DFT-r2SCAN predicts that SrAl2O4 in P21 has a static dielectric constant ε0 of 9.
DFT-HSE06 predicts that Ba24Bi15NbO64 in R3m has a computed energy band gap of 3.0 eV.
r2SCAN+rVV10 predicts that InAsTe3 in P21/m has a ρ_calc of 6.32 g/cm^3, a decomposition energy (negative if stable) of 25 meV atom⁻¹ and a cohesive energy per atom of 2.84 eV per atom.
HSE06+D3 predicts that Nd2NI3 in C2/m has a ρ_calc of 6.16 g/cm^3 and a decomposition energy (negative if stable) of 29 meV atom⁻¹.
r2SCAN+rVV10 predicts that Ni3Te2 in P21/m has a magnetic moment per atom of 0.1 μB per atom.
r2SCAN+D4 predicts that Li4OBr2 in I4/mmm has a cell volume per atom of 15 A^3/atom.
DFT-r2SCAN predicts that B20 RhGe has a shear modulus G of 52 GPa and a Young's modulus of 133 GPa.
DFT-r2SCAN predicts that Ba3Cd2Sn3 in Cmcm has a magnetic moment per atom of 0.0 μB per atom.
DFT-r2SCAN gives Pa3Mn2Al3 in Cmcm an incompressibility of 87 GPa.
evGW0 predicts that AgCdInS3 in Cm has a computed energy band gap of 1.4 eV.
DFT-r2SCAN gives an interstitial oxygen atom (O(i)) in NiIr2 in Immm an interstitial oxygen binding energy of -1.04 eV, a relaxation volume of one O interstitial of 10.9 Å3 and a change in total magnetization of the cell upon insertion of one O atom of 1.78 μ_B.
DFT-r2SCAN predicts that the Cu7Ag (103) surface in P4/mmm (remark: perhaps lowered by a distortion) has a specific surface energy of 1.5 J/m^2.
DFT-r2SCAN predicts that the Y2CTe (10-11) surface in P63/mmc has a specific surface energy of 1.0 J/m^2.
DFT-r2SCAN gives Mg4NiRh3 in R-3m a magnetic moment per atom of 0.0 μB per atom.
r2SCAN+U gives CaFeO2 in P-421m (face: (1 1 0)) an overpotential for water oxidation to O₂ of 0.84 V, a reaction free energy of the OH* → O* step of 1.35 eV and a ΔG_OH* of -0.46 eV.
r2SCAN+rVV10 gives CaCr4C4 in I4/m a shear modulus G of 100 GPa and a Young's modulus of 256 GPa.
DFT-r2SCAN predicts that the ZrTi12Sn3O32 (11-1) surface in C2 has a specific surface energy of 1.3 J/m^2.
DFT-HSE06 predicts that K2Mo2O7 in P-1 has a computed energy band gap of 4.9 eV.
DFT-r2SCAN gives KNb3O8 in P21/m a formation energy of -2.8 eV per atom.
DFT-r2SCAN predicts that Gd3AlTa12O36 in Cm has an incompressibility of 132 GPa.
r2SCANh predicts that InGa15Mo8O48 in Fmm2 has a computed energy band gap of 1.9 eV.
DFT-r2SCAN predicts that Pa15TiN16 in Im-3m has a formation energy of -1.8 eV per atom.
r2SCAN+rVV10 gives the GaAl2N3 (313) surface in Cm a specific surface energy of 2.5 J/m^2.
DFT-r2SCAN predicts that the Cr2MnFeAl2 (102) surface in P4mm has a specific surface energy of 2.0 J/m^2.
DFT-r2SCAN gives Rh2GaGe2 in P-3m1 a magnetic moment per atom of 0.0 μB per atom.
GW (G0W0 from r2SCAN) predicts that scheelite-type HfGeO4 (start: r²SCAN) has a computed energy band gap of 6.9 eV.
DFT-r2SCAN predicts that Hf15WO32 in P1 (remark: the magnetic order is undecided) has a maximum atomic magnetic moment μ_max of 0.89 μ_B, a volume magnetization μ0M of 0.04 T and a magnetic energy difference ΔE = E_other − EFM (lowest-energy other order) of 0.0 meV per magnetic atom.
DFT-r2SCAN predicts that SrAu2Ge2 in I4/mmm has a ρph(300 K) along the best-conducting direction (r2SCAN) of 15.20 μΩ cm, a r2SCAN electrical resistivity anisotropy ratio (max/min) of 1.99, a phonon contribution to the resistivity at 77 K (Ziman formula, r2SCAN meta-GGA) of 4.97 μΩ cm, a r2SCAN phonon-limited TCR at 300 K of 0.343 % per K, a τ_Drude (300 K, r2SCAN) of 6.4 fs and a Drude plasma frequency calculated with r2SCAN of 5.78 eV.
DFT-HSE06 gives Sr2Al2O5 in Ima2 a computed energy band gap of 4.6 eV.
DFT-r2SCAN predicts that Ta3CoAl2C in Fd-3m has a magnetic moment per atom of 0.0 μB per atom.
RPBE against the same mixture relaxed again predicts that MgTiRh in P4/nmm (compare: mixture) has a RPBE reaction energy for formation from the competing phases of -12 meV atom⁻¹.
r2SCAN+U+rVV10 predicts that Ni4ScSb3O12 in P1 has an incompressibility of 146 GPa.